Relaxed structures from a DFT study of the reaction Sn-O + H2 → Sn-H + H-O of one molecule with one Sn-O bond in amorphous ZnSnO3

They can include metastable forms, forms that only their symmetry keeps from distorting, and reference structures, such as a clean host or a free molecule. Many lattices were held, and may come from another functional. Learned potentials proposed many of the starting structures, and made any amorphous part.

A cell of the film after the gas was taken out (63 O, 21 Sn and 21 Zn atoms), relaxed in r2SCAN+rVV10:
105
Lattice="10.7481 0.1436 -0.1822 0.1465 10.5261 0.0499 -0.184 0.0464 11.1782" pbc="T T T"
O 6.501 1.911 -0.055
Zn 6.257 5.525 0.519
O 1.628 6.47 0.489
Sn 4.795 8.241 0.511
O 4.536 6.279 0.656
O 5.828 9.975 0.739
O 0.03 1.255 0.756
O 9.325 3.974 0.799
O 9.211 7.127 1.038
Zn 7.884 8.705 0.956
Sn 3.085 5.065 1.115
O 3.378 1.173 1.229
O 1.537 3.672 1.332
Sn 0.29 7.663 1.446
O 8.987 10.322 1.455
Zn 5.455 1.426 1.629
O 1.138 9.392 1.873
O 4.341 3.564 1.962
O 7.087 5.011 2.11
O 3.967 8.46 2.33
Sn 10.463 0.488 2.41
Sn 8.445 3.505 2.502
Zn 2.87 10.143 2.517
Sn 2.676 2.533 2.598
O 6.782 7.972 2.624
O 6.813 2.36 2.99
O 3.097 5.566 3.066
O 1.467 1.132 3.295
O 9.646 2.141 3.345
O 0.692 6.967 3.313
O 4.607 0.361 3.477
Sn 7.501 6.325 3.576
Zn 5.295 3.666 3.739
O 9.157 5.056 3.682
Sn 5.499 9.073 3.742
Sn 2.836 7.289 3.954
O 10.38 9.913 4.08
O 3.544 2.74 4.406
O 2.611 9.212 4.427
Zn 7.038 1.45 4.719
O 6.475 4.988 4.687
O 8.633 7.492 4.748
Sn 0.108 5.632 4.756
O 4.82 7.498 4.752
O 0.983 3.851 4.87
O 6.961 9.941 4.897
Zn 3.439 0.837 5.138
Zn 0.153 2.119 5.095
Sn 8.954 9.471 5.35
O 1.918 6.325 5.505
Zn 2.759 4.087 5.678
Zn 1.213 9.605 5.652
O 8.662 0.992 5.842
O 5.89 2.551 5.822
O 1.532 0.972 6.002
O 4.292 4.975 6.544
O 10.138 5.944 6.464
O 10.569 8.906 6.507
Sn 6.32 4.336 6.636
O 4.441 0.096 6.696
Zn 8.447 6.822 6.656
Zn 4.6 6.925 6.658
Zn 6.473 9.976 7.013
O 6.648 6.343 7.129
O 8.093 8.87 7.123
O 10.501 2.69 7.183
O 3.204 8.154 7.153
Zn 1.594 7.036 7.288
O 8.134 3.762 7.391
Zn 4.895 1.896 7.516
O 3.038 2.838 7.539
Sn 8.679 1.799 7.702
Zn 10.049 4.541 7.755
Sn 1.456 1.664 7.934
O 6.822 1.028 8.179
O 1.918 5.297 8.279
Sn 3.781 9.572 8.377
O 5.554 3.595 8.466
Sn 9.718 8.756 8.46
O 9.763 0.244 8.592
Sn 3.751 4.617 8.624
O 1.926 10.328 8.59
O 5.747 9.02 8.744
O 4.644 6.424 8.904
O 0.726 7.673 8.906
O 8.611 7.13 9.004
Sn 6.545 7.012 9.111
O 4.232 0.86 9.362
O 10.313 4.877 9.71
O 8.872 2.323 9.789
Zn 1.08 6.007 9.836
O 1.299 2.265 9.857
Zn 6.985 3.308 9.904
Sn 6.063 0.286 10.026
O 7.124 5.215 10.133
Zn 1.476 9.144 10.136
O 7.895 9.75 10.209
O 3.33 8.844 10.306
O 3.38 4.042 10.537
Zn 3.146 2.038 10.628
O 10.446 9.121 10.622
Sn 9.261 0.404 10.658
Zn 8.888 5.825 10.785
Sn -0.089 3.115 11.063
O 6.419 7.587 11.063

A cell of the film with the gas or its products, at a minimum along the reaction's path (2 H, 63 O, 21 Sn and 21 Zn atoms), relaxed in r2SCAN+rVV10:
107
Lattice="10.8357 0.1535 0.0463 0.1577 10.8303 0.1235 0.0515 0.1211 10.7823" pbc="T T T"
Zn 6.163 5.045 0.217
O 1.332 9.108 0.173
Sn 9.193 2.782 0.287
O 5.356 1.027 0.354
Sn 0.925 4.497 0.366
Sn 3.925 2.455 0.604
O 4.198 9.348 0.645
O 7.46 10.294 0.627
O 9.166 6.775 0.671
Zn 4.056 7.385 0.759
Zn 7.841 8.236 0.906
O 2.779 4.145 1.091
O 7.734 4.202 1.134
O 9.671 9.128 1.065
Zn 2.363 10.414 1.242
O 0.239 2.828 1.315
Sn 0.235 7.604 1.411
O 5.051 5.988 1.734
Sn 5.702 10.139 1.663
Sn 9.3 10.903 1.832
O 8.321 1.845 1.869
O 2.388 7.513 1.999
Zn 8.939 5.425 2.108
O 2.749 1.59 2.244
O 4.968 3.094 2.301
H 2.471 6.56 2.293
O 6.489 8.397 2.332
O 0.105 5.659 2.393
Zn 6.927 3.057 2.487
O 10.815 0.52 2.91
Sn 3.748 4.57 2.863
Sn 0.893 2.163 3.139
O 2.908 10.002 3.095
O 5.401 0.172 3.312
H 2.854 5.933 3.268
O 0.321 8.436 3.318
Sn 5.99 6.761 3.424
O 7.668 5.636 3.521
O 8.597 10.211 3.608
O 2.056 3.761 3.797
Sn 3.564 0.772 3.958
O 10.276 3.55 4.009
Sn 2.299 8.318 3.982
O 7.159 2.4 4.337
O 4.323 7.972 4.273
Zn 7.101 0.456 4.386
Sn 0.502 5.084 4.441
O 4.995 5.18 4.408
Sn 10.378 10.082 4.636
O 1.889 6.537 4.831
O 1.784 1.284 4.891
Zn 8.916 2.722 5.015
Zn 5.805 3.531 5.092
O 4.344 2.229 5.223
O 6.717 7.452 5.204
Zn 8.07 5.988 5.451
O 9.944 6.315 5.478
O 1.376 9.396 5.489
O 9.725 0.948 5.567
Sn 5.366 8.855 5.775
O 3.977 10.389 5.863
Zn 2.599 2.945 6.047
O 9.576 9.062 6.141
O 6.641 10.36 6.144
O 1.165 4.255 6.271
O 6.783 4.688 6.415
Zn 2.485 5.822 6.561
Zn 5.284 5.918 6.566
Zn 4.847 1.044 6.812
Sn 2.145 10.605 6.896
O 8.67 2.924 6.96
O 3.883 4.738 7.213
Sn 10.278 7.516 7.188
O 4.935 7.672 7.283
Zn 7.995 9.477 7.277
O 2.842 1.472 7.492
O 1.46 7.101 7.498
Sn 9.7 1.307 7.566
O 8.208 7.677 7.906
O 5.974 1.923 8.041
Zn 0.252 4.214 8.033
O 0.493 10.699 8.001
Sn 7.141 3.549 8.078
O 9.866 5.788 8.136
O 2.851 9.477 8.433
O 8.544 10.863 8.562
O 10.743 2.566 8.68
Zn 5.592 8.038 9.05
O 5.714 10.096 8.966
Zn 1.731 2.046 9.067
O 10.592 8.383 9.082
Zn 3.643 4.971 9.154
O 7.152 5.137 9.193
Sn 1.837 7.925 9.305
O 1.851 4.092 9.371
Sn 8.605 6.482 9.542
Sn 6.785 0.691 9.568
O 7.852 2.428 9.685
O 3.671 6.996 9.712
Zn 3.941 10.511 9.664
Zn 10.547 10.152 9.9
O 4.916 3.879 10.159
O 2.781 1.159 10.428
O 9.966 4.617 10.379
O 6.8 7.345 10.375
O 1.127 6.565 10.738
O 9.978 0.952 10.783

A cell of the film after the reaction (2 H, 63 O, 21 Sn and 21 Zn atoms), relaxed in r2SCAN+rVV10:
107
Lattice="10.8357 0.1535 0.0463 0.1577 10.8303 0.1235 0.0515 0.1211 10.7823" pbc="T T T"
O 1.318 9.153 0.212
O 5.212 0.955 0.341
Sn 9.217 2.757 0.345
Zn 6.171 4.788 0.263
Sn 0.927 4.483 0.378
O 4.396 9.107 0.445
Sn 3.862 2.44 0.664
O 9.092 6.732 0.651
Zn 4.124 7.162 0.726
O 7.413 10.364 0.656
Zn 7.803 8.249 0.901
O 2.777 4.159 1.086
O 9.632 9.094 1.058
O 7.754 4.125 1.196
H 2.409 8.495 1.34
O 0.26 2.821 1.378
Sn 0.159 7.536 1.427
Zn 1.873 10.766 1.412
O 5.226 5.917 1.69
Sn 5.608 10.071 1.666
Sn 9.246 10.865 1.822
O 2.467 7.659 1.874
O 8.38 1.834 1.963
Zn 8.916 5.403 2.113
O 2.717 1.649 2.317
O 4.94 3.124 2.317
O 10.912 5.807 2.447
O 6.528 8.4 2.372
Zn 6.898 2.994 2.535
O 0.099 0.335 2.75
Sn 3.726 4.65 2.873
H 2.931 6.11 2.935
O 3 10.025 2.99
Sn 0.887 2.214 3.229
O 5.42 0.197 3.284
O 0.369 8.427 3.281
Sn 6.044 6.733 3.429
O 7.717 5.621 3.576
O 8.661 10.213 3.636
O 2.07 3.83 3.817
Sn 2.377 8.297 3.886
Sn 3.587 0.779 3.988
O 10.284 3.59 4.064
O 4.38 7.987 4.217
Zn 7.112 0.446 4.374
O 7.136 2.394 4.384
O 5.004 5.183 4.414
Sn 0.539 5.124 4.46
Sn 10.46 10.088 4.611
O 1.942 6.561 4.813
O 1.794 1.304 4.908
Zn 8.892 2.753 5.015
Zn 5.779 3.53 5.16
O 6.722 7.438 5.217
O 4.359 2.197 5.292
O 1.467 9.418 5.406
O 9.788 0.986 5.503
Zn 8.089 6.013 5.515
O 9.971 6.34 5.475
Sn 5.383 8.847 5.757
O 3.989 10.37 5.864
Zn 2.658 2.974 6.122
O 6.666 10.345 6.12
O 9.68 9.12 6.151
O 1.193 4.287 6.3
O 6.803 4.714 6.459
Zn 2.511 5.869 6.562
Zn 5.308 5.939 6.623
Zn 4.88 0.94 6.941
Sn 2.168 10.565 6.912
O 8.684 2.921 6.968
O 3.888 4.735 7.196
Sn 10.294 7.508 7.166
Zn 8.04 9.483 7.226
O 4.902 7.701 7.278
Sn 9.711 1.279 7.518
O 2.844 1.437 7.528
O 1.459 7.137 7.501
O 8.222 7.636 7.698
O 6.008 2.011 8.036
Zn 0.228 4.211 8.049
O 0.477 10.64 7.967
Sn 7.205 3.593 8.12
O 9.849 5.797 8.174
O 2.833 9.463 8.488
O 10.749 2.53 8.634
O 8.516 10.875 8.553
O 5.544 10.313 8.816
Zn 1.727 2.056 9.06
Zn 3.641 4.927 9.14
Zn 5.402 8.234 9.076
O 10.526 8.362 9.103
O 7.123 5.178 9.275
Sn 1.801 7.917 9.333
O 1.845 4.083 9.37
Sn 8.531 6.62 9.47
Sn 6.727 0.73 9.562
O 3.622 6.937 9.678
O 7.839 2.439 9.755
Zn 3.815 10.532 9.813
Zn 10.504 10.146 9.879
O 4.874 3.792 10.158
O 6.887 7.668 10.159
O 9.999 4.55 10.388
O 2.624 1.172 10.533
O 1.082 6.566 10.743
O 10.01 0.929 10.815

A cell of the film after the gas was taken out (63 O, 21 Sn and 21 Zn atoms), relaxed in r2SCAN+rVV10:
105
Lattice="10.8357 0.1535 0.0463 0.1577 10.8303 0.1235 0.0515 0.1211 10.7823" pbc="T T T"
Zn 6.133 5.079 0.19
Sn 9.144 2.77 0.285
Sn 0.882 4.472 0.295
O 1.445 8.948 0.346
O 5.367 1.049 0.396
O 9.153 6.763 0.631
O 7.47 10.287 0.612
Sn 3.941 2.498 0.689
O 4.218 9.333 0.657
Zn 3.854 7.405 0.865
Zn 7.843 8.229 0.883
O 2.739 4.208 1.024
O 7.691 4.19 1.098
O 9.694 9.116 1.063
O 0.215 2.83 1.285
Zn 2.341 10.448 1.263
Sn 0.216 7.532 1.436
O 5.097 6.056 1.706
Sn 5.715 10.135 1.672
Sn 9.312 10.895 1.84
O 8.287 1.833 1.872
Zn 8.86 5.423 2.083
O 2.745 1.579 2.234
O 4.872 3.29 2.343
O 2.639 6.877 2.316
Zn 6.826 3.054 2.444
O 6.559 8.429 2.365
O 10.805 5.82 2.465
Sn 3.582 4.947 2.72
O 0.022 0.377 2.823
Sn 0.912 2.217 3.099
O 2.942 9.943 3.072
O 5.407 0.217 3.3
O 0.428 8.409 3.278
Sn 5.986 6.81 3.448
O 7.605 5.608 3.523
O 2.047 3.952 3.642
O 8.652 10.218 3.628
Sn 2.393 8.186 3.912
Sn 3.551 0.741 3.953
O 10.308 3.545 4.031
O 7.1 2.442 4.317
O 4.786 5.311 4.325
O 4.416 8.06 4.286
Zn 7.122 0.487 4.37
Sn 0.5 5.123 4.425
Sn 10.473 10.092 4.613
O 1.774 1.356 4.803
Zn 5.657 3.632 4.924
O 1.963 6.475 4.856
Zn 8.879 2.716 4.951
O 4.308 2.239 5.208
O 6.736 7.428 5.26
Zn 8.083 5.96 5.427
O 1.472 9.398 5.432
O 9.745 0.957 5.525
O 9.949 6.319 5.492
Sn 5.419 8.877 5.827
O 4.008 10.41 5.896
Zn 2.555 2.897 5.997
O 9.669 9.076 6.131
O 6.705 10.37 6.13
O 1.196 4.24 6.238
O 6.74 4.661 6.32
Zn 2.534 5.798 6.58
Zn 4.803 1.114 6.801
Zn 5.386 5.968 6.753
O 8.676 2.921 6.92
Sn 2.173 10.512 6.944
Sn 10.317 7.52 7.2
Zn 8.057 9.485 7.235
O 3.955 4.791 7.283
O 4.956 7.728 7.346
Sn 9.723 1.303 7.518
O 2.801 1.446 7.464
O 1.498 7.107 7.517
O 8.277 7.702 7.903
O 5.963 1.909 8.033
Sn 7.124 3.531 8
Zn 0.244 4.189 7.969
O 0.49 10.669 7.984
O 9.907 5.796 8.152
O 2.862 9.478 8.524
O 10.756 2.55 8.643
O 8.572 10.864 8.563
O 5.704 10.11 8.998
Zn 1.745 2.047 9.062
O 7.095 5.146 9.086
O 10.64 8.404 9.107
Zn 3.64 4.97 9.2
Zn 5.491 8.072 9.169
O 1.835 4.091 9.322
Sn 1.843 7.911 9.352
Sn 8.575 6.45 9.512
Sn 6.785 0.698 9.568
O 7.84 2.437 9.648
Zn 3.957 10.562 9.718
O 3.673 7.006 9.766
Zn 10.408 10.139 9.875
O 4.913 3.874 10.185
O 9.914 4.587 10.343
O 2.79 1.198 10.448
O 6.811 7.316 10.356
O 9.969 0.941 10.777
O 1.118 6.534 10.757

A cell of the film after the reaction (2 H, 63 O, 21 Sn and 21 Zn atoms), relaxed in r2SCAN+rVV10:
107
Lattice="10.7481 0.1436 -0.1822 0.1465 10.5261 0.0499 -0.184 0.0464 11.1782" pbc="T T T"
O 6.457 1.911 0.047
O 1.754 6.491 0.505
Zn 6.484 5.612 0.645
Sn 4.827 8.198 0.56
O 0.006 1.221 0.824
O 4.697 6.234 0.839
O 5.702 9.995 0.783
O 9.328 3.947 0.902
O 9.293 7.078 0.992
Zn 7.962 8.623 0.993
Sn 3.193 5.016 1.107
O 1.577 3.707 1.177
O 3.222 1.273 1.331
Sn 0.349 7.601 1.466
O 8.995 10.239 1.475
Zn 5.27 1.623 1.658
O 1.145 9.323 1.972
O 4.273 3.499 2.137
O 7.281 5.189 2.295
O 3.907 8.486 2.361
Sn 10.419 0.411 2.461
O 6.692 8.071 2.548
Zn 2.861 10.224 2.472
Sn 8.423 3.488 2.603
Sn 2.428 2.694 2.762
O 3.119 5.574 3.044
O 6.77 2.395 3.058
O 1.417 1.053 3.358
O 9.51 1.987 3.433
O 0.677 6.884 3.375
O 4.528 0.451 3.517
Sn 5.463 9.201 3.693
O 0.885 3.677 3.821
Sn 6.935 6.48 3.805
Sn 2.796 7.282 3.894
Zn 5.197 3.463 3.95
O 10.361 9.786 4.103
O 9.134 4.695 4.192
O 3.411 2.739 4.576
O 2.706 9.137 4.558
Sn 0.351 5.371 4.741
O 5.122 7.417 4.655
Zn 7.121 1.437 4.752
O 6.403 4.836 4.777
O 8.412 7.407 4.767
Zn 0.317 2.107 4.947
O 6.942 9.946 4.885
H 8.826 4.37 5.063
Zn 3.449 0.819 5.216
Sn 8.909 9.374 5.354
O 2.074 6.198 5.498
Zn 1.191 9.578 5.654
O 8.634 0.88 5.925
O 5.876 2.465 5.882
O 1.53 0.949 6.027
Zn 2.776 3.977 5.977
H 1.135 3.889 6.158
O 10.243 5.884 6.404
O 10.561 8.829 6.499
Zn 4.697 6.867 6.602
Sn 6.335 4.245 6.735
O 4.347 4.929 6.671
Zn 8.517 6.722 6.659
O 4.606 10.556 6.787
O 8.091 8.806 7.145
Zn 6.509 9.962 7.064
O 8.226 3.728 7.235
O 6.682 6.28 7.159
O 3.31 8.027 7.173
O 10.512 2.614 7.268
Zn 1.673 6.935 7.291
Zn 4.923 1.812 7.621
Sn 8.691 1.757 7.742
O 3.107 2.748 7.7
Zn 10.192 4.496 7.747
Sn 1.473 1.591 7.979
O 6.832 1.005 8.258
O 2.004 5.244 8.367
Sn 9.764 8.71 8.439
Sn 3.828 9.479 8.405
O 9.779 0.195 8.628
O 5.639 3.536 8.557
O 1.959 10.229 8.563
Sn 3.851 4.592 8.74
O 5.79 8.974 8.77
O 0.763 7.604 8.89
O 8.663 7.082 8.99
O 4.707 6.379 9.058
Sn 6.593 7.001 9.133
O 4.227 0.789 9.422
O 10.354 4.828 9.717
O 8.866 2.292 9.838
O 1.277 2.178 9.895
Zn 1.123 5.976 9.889
Sn 6.054 0.274 10.131
Zn 7.004 3.285 10.051
Zn 1.515 9.072 10.133
O 7.188 5.194 10.19
O 3.358 8.74 10.321
O 7.887 9.741 10.266
O 3.526 3.959 10.613
O 10.499 9.079 10.638
Sn 9.294 0.342 10.685
Zn 3.091 1.974 10.688
Zn 8.965 5.807 10.754
Sn -0.105 3.072 11.1
O 6.476 7.597 11.08

A cell of the film with the gas or its products, at a minimum along the reaction's path (2 H, 63 O, 21 Sn and 21 Zn atoms), relaxed in r2SCAN+rVV10:
107
Lattice="10.8357 0.1535 0.0463 0.1577 10.8303 0.1235 0.0515 0.1211 10.7823" pbc="T T T"
Sn 9.173 2.731 0.199
Zn 6.105 5.048 0.17
Sn 0.862 4.475 0.322
O 1.462 8.903 0.349
O 5.339 1.046 0.38
O 9.107 6.763 0.625
O 4.212 9.317 0.606
O 7.432 10.271 0.578
Sn 3.905 2.492 0.667
Zn 3.829 7.392 0.831
Zn 7.806 8.226 0.853
O 2.731 4.214 1.009
O 9.678 9.105 1.006
O 7.659 4.161 1.051
Zn 2.35 10.419 1.229
O 0.225 2.79 1.262
Sn 0.186 7.515 1.397
O 5.074 6.039 1.688
Sn 5.684 10.124 1.654
O 8.293 1.816 1.796
Sn 9.305 10.873 1.81
Zn 8.837 5.379 2.036
O 2.745 1.573 2.221
O 4.854 3.281 2.324
O 2.62 6.861 2.289
O 6.527 8.417 2.335
Zn 6.812 2.994 2.363
O 10.799 5.78 2.425
Sn 3.563 4.943 2.712
O 10.805 0.525 2.893
O 2.947 9.934 3.039
Sn 0.921 2.19 3.087
O 0.394 8.386 3.24
O 5.408 0.203 3.285
Sn 5.978 6.796 3.411
O 7.595 5.593 3.491
O 2.037 3.94 3.628
O 8.611 10.138 3.556
Sn 3.559 0.741 3.94
Sn 2.361 8.188 3.873
O 10.314 3.503 4.035
O 7.094 2.397 4.241
O 4.781 5.295 4.327
O 4.388 8.028 4.258
Zn 7.153 0.437 4.369
Sn 0.495 5.094 4.417
Sn 10.405 10.041 4.589
O 1.792 1.303 4.782
Zn 5.678 3.586 4.835
O 1.94 6.477 4.825
Zn 8.848 2.69 4.907
O 4.341 2.206 5.221
O 6.715 7.404 5.232
Zn 8.057 5.929 5.398
O 1.421 9.389 5.401
O 9.455 0.827 5.516
O 9.928 6.263 5.485
Sn 5.38 8.828 5.809
O 3.984 10.378 5.871
H 0.339 1.908 5.991
O 9.615 8.999 6.088
O 6.656 10.336 6.122
Zn 2.793 3.055 6.207
O 1.222 4.272 6.263
O 6.698 4.63 6.281
H 0.308 2.567 6.357
Zn 2.497 5.856 6.569
Zn 5.285 5.898 6.595
Zn 4.875 0.992 6.763
O 8.65 2.951 6.882
Sn 2.14 10.567 6.87
O 3.864 4.701 7.221
Sn 10.279 7.484 7.19
Zn 8.043 9.469 7.214
O 4.894 7.642 7.298
Sn 9.649 1.328 7.508
O 2.789 1.455 7.485
O 1.457 7.11 7.51
O 8.252 7.687 7.904
O 0.456 10.736 7.912
O 5.937 1.896 8.01
Sn 7.086 3.526 7.971
Zn 0.248 4.186 8.011
O 9.877 5.772 8.156
O 2.803 9.497 8.464
O 8.541 10.84 8.559
O 10.615 2.562 8.766
O 5.662 10.101 8.933
Zn 1.637 1.982 9.073
O 7.063 5.127 9.067
Zn 5.451 8.032 9.119
O 10.62 8.424 9.067
Zn 3.59 4.956 9.18
O 1.801 4.051 9.335
Sn 1.814 7.934 9.33
Sn 8.536 6.428 9.51
Sn 6.737 0.686 9.551
O 7.821 2.411 9.605
O 3.636 6.986 9.725
Zn 3.914 10.558 9.66
Zn 10.297 10.132 9.805
O 4.874 3.86 10.148
O 6.769 7.306 10.328
O 2.752 1.174 10.438
O 9.888 4.619 10.391
O 1.076 6.526 10.707
O 9.983 0.9 10.755

A cell of the film with the gas or its products, at a minimum along the reaction's path (2 H, 63 O, 21 Sn and 21 Zn atoms), relaxed in r2SCAN+rVV10:
107
Lattice="10.8357 0.1535 0.0463 0.1577 10.8303 0.1235 0.0515 0.1211 10.7823" pbc="T T T"
Sn 9.092 2.777 0.227
Zn 6.106 5.081 0.186
Sn 0.839 4.53 0.257
O 5.308 1.059 0.382
O 1.415 8.934 0.376
O 7.424 10.302 0.59
O 9.092 6.72 0.661
O 4.178 9.333 0.655
Sn 3.896 2.51 0.75
Zn 3.844 7.412 0.856
Zn 7.795 8.196 0.876
O 2.674 4.198 1.047
O 9.629 9.101 1.029
O 0.195 2.806 1.112
O 7.664 4.177 1.077
Sn 0.17 7.544 1.402
Zn 2.174 10.455 1.372
O 5.048 6.033 1.719
Sn 5.672 10.136 1.655
Sn 9.3 10.887 1.805
O 8.326 1.847 1.869
Zn 8.905 5.304 2.18
O 2.632 6.899 2.32
O 6.521 8.437 2.347
O 2.682 1.64 2.43
Zn 6.824 3.056 2.428
O 4.834 3.299 2.398
O 10.886 5.846 2.357
O 0.085 0.298 2.702
Sn 3.505 4.975 2.752
Sn 0.78 2.326 2.912
O 2.913 9.963 3.135
O 5.388 0.221 3.286
O 0.396 8.376 3.277
Sn 5.954 6.81 3.421
O 7.526 5.582 3.502
O 1.926 3.974 3.599
O 8.654 10.228 3.609
O 9.889 3.94 3.734
Sn 2.364 8.174 3.938
Sn 3.562 0.72 4.031
O 7.092 2.402 4.288
O 4.394 8.027 4.282
Zn 7.105 0.458 4.356
Sn 0.426 5.137 4.41
O 4.745 5.3 4.374
H 0.238 2.159 4.52
Sn 10.458 10.037 4.584
Zn 5.632 3.566 4.845
O 1.946 6.427 4.84
Zn 8.878 2.796 4.887
H 1.042 1.407 5.07
O 6.767 7.454 5.202
O 4.321 2.173 5.291
O 1.945 1.13 5.369
Zn 8.05 5.933 5.391
O 9.78 0.97 5.477
O 9.913 6.376 5.484
O 1.441 9.336 5.466
Sn 5.418 8.805 5.834
O 4.022 10.317 5.93
O 9.625 9.114 6.145
O 6.667 10.357 6.131
O 1.141 4.132 6.206
O 6.685 4.638 6.279
Zn 2.811 2.967 6.445
Zn 2.383 5.758 6.604
Zn 5.192 5.841 6.561
Zn 4.904 0.922 6.851
O 8.692 2.93 6.865
Sn 2.205 10.48 7.003
Sn 10.265 7.543 7.21
Zn 8.013 9.483 7.249
O 3.797 4.647 7.253
O 4.925 7.594 7.302
Sn 9.712 1.296 7.485
O 1.453 7.12 7.516
O 2.961 1.331 7.755
Sn 7.13 3.539 7.948
Zn 0.186 4.172 7.94
O 8.25 7.72 7.943
O 5.969 1.928 8.014
O 0.491 10.682 7.984
O 9.862 5.796 8.122
O 8.547 10.878 8.541
O 10.724 2.537 8.641
O 2.88 9.436 8.572
O 5.638 10.135 8.955
O 7.071 5.12 9.076
Zn 5.436 8.04 9.127
O 10.619 8.422 9.099
Zn 1.68 2.008 9.166
Zn 3.601 4.959 9.226
O 1.795 4.084 9.307
Sn 1.816 7.916 9.355
Sn 8.543 6.418 9.529
Sn 6.742 0.708 9.551
O 7.816 2.435 9.604
O 3.643 6.968 9.758
Zn 10.32 10.147 9.824
Zn 3.891 10.633 9.761
O 4.86 3.873 10.223
O 9.869 4.604 10.301
O 6.749 7.297 10.344
O 2.679 1.199 10.631
O 9.92 0.935 10.733
O 1.076 6.563 10.696

A cell of the film after the reaction (2 H, 63 O, 21 Sn and 21 Zn atoms), relaxed in r2SCAN+rVV10:
107
Lattice="10.8357 0.1535 0.0463 0.1577 10.8303 0.1235 0.0515 0.1211 10.7823" pbc="T T T"
Sn 9.085 2.78 0.246
Sn 0.832 4.52 0.233
Zn 6.096 5.042 0.187
O 5.22 1 0.348
O 1.463 8.91 0.429
O 4.376 9.165 0.449
O 7.396 10.325 0.604
O 9.088 6.72 0.662
Sn 3.856 2.484 0.752
Zn 3.817 7.354 0.851
Zn 7.78 8.191 0.896
O 2.657 4.188 1.048
O 9.619 9.103 1
O 0.191 2.809 1.114
O 7.657 4.17 1.091
Sn 0.155 7.545 1.392
Zn 1.919 10.56 1.459
O 5.072 6.003 1.709
Sn 5.619 10.089 1.657
Sn 9.263 10.88 1.782
O 8.339 1.854 1.898
Zn 8.899 5.322 2.168
O 2.655 6.861 2.334
Zn 6.81 3.062 2.449
O 4.821 3.263 2.383
O 10.865 5.869 2.385
O 6.53 8.43 2.386
O 2.647 1.655 2.463
O 0.11 0.283 2.629
Sn 3.524 4.943 2.745
Sn 0.752 2.377 2.937
O 3.021 9.948 3.031
O 5.408 0.246 3.255
O 0.418 8.393 3.255
Sn 5.951 6.785 3.434
O 7.541 5.568 3.514
O 1.925 3.988 3.612
O 8.667 10.218 3.595
O 9.942 3.916 3.747
Sn 2.393 8.19 3.903
Sn 3.588 0.728 4.026
Zn 7.117 0.461 4.339
O 7.088 2.413 4.298
O 4.404 8.021 4.293
Sn 0.444 5.169 4.416
O 4.748 5.279 4.357
H 0.194 2.006 4.508
Sn 10.467 10.035 4.566
Zn 8.868 2.81 4.879
Zn 5.633 3.577 4.9
O 1.934 6.479 4.857
H 1.1 1.444 5.045
O 6.755 7.425 5.223
O 4.359 2.155 5.312
O 1.994 1.167 5.381
Zn 8.056 5.938 5.4
O 1.477 9.4 5.402
O 9.721 0.955 5.454
O 9.915 6.367 5.5
Sn 5.425 8.792 5.85
O 4.031 10.307 5.92
O 9.662 9.108 6.134
O 6.687 10.342 6.102
O 1.169 4.153 6.209
O 6.698 4.651 6.299
Zn 2.85 2.968 6.462
Zn 2.417 5.78 6.596
Zn 5.272 5.872 6.724
Zn 4.934 0.865 6.891
O 8.712 2.955 6.861
Sn 2.22 10.492 6.997
Sn 10.281 7.538 7.215
Zn 8.037 9.489 7.223
O 3.822 4.664 7.257
O 4.949 7.634 7.364
Sn 9.711 1.299 7.459
O 1.463 7.133 7.52
O 2.965 1.329 7.78
Zn 0.185 4.169 7.917
O 8.27 7.727 7.917
O 0.483 10.677 7.942
O 5.981 1.958 8.001
Sn 7.155 3.543 7.96
O 9.873 5.802 8.148
O 8.543 10.888 8.536
O 10.714 2.534 8.625
O 2.866 9.448 8.582
O 5.601 10.223 8.851
O 7.052 5.13 9.084
O 10.622 8.436 9.107
Zn 1.658 1.992 9.167
Zn 3.594 4.945 9.23
Zn 5.372 8.151 9.223
O 1.79 4.066 9.297
Sn 1.813 7.925 9.37
Sn 8.524 6.446 9.523
Sn 6.715 0.721 9.55
O 7.799 2.439 9.63
O 3.612 6.933 9.748
Zn 10.255 10.16 9.782
Zn 3.855 10.653 9.799
O 4.84 3.841 10.227
O 9.853 4.599 10.307
O 6.769 7.339 10.321
O 9.914 0.938 10.725
O 2.599 1.179 10.672
O 1.059 6.556 10.697
